compound; space group; method; theoretical band gap [eV]; measured
zinc blende CdO; -; HSE06 hybrid DFT; 0.99; CdO (Fm-3m): optical gap 2.29 eV (polycrystal, direct, Burstein-shifted, electron concentration 0.9 to 1.6e20 cm-3, photocurrent quantum yield spectra)
Li2HgBr2I2; P1; HSE03+SOC; 2.84; -